DFT results

In experiments on SrSiO3 (C2/c), the formation enthalpy is -1633.9 kJ/mol (298 K). r2SCAN predicts that strontium metasilicate (SrSiO3) [P4/mnc] (spin polarisation off) has an energy of formation of -3.16 eV per atom.
r2SCAN gives SrScO [Cmcm] an energy of formation of -2.04 eV per atom.